Computed values

Formula; Symmetry; System; Theory; Change in total magnetization of the cell upon insertion of one Ne atom [μB]
CaCu4P2; P42/mnm; interstitial Ne; r2SCAN; 0.00